BaHBr$_{2}$ [Pm] | r2SCAN | electron effective mass 0.87 m₀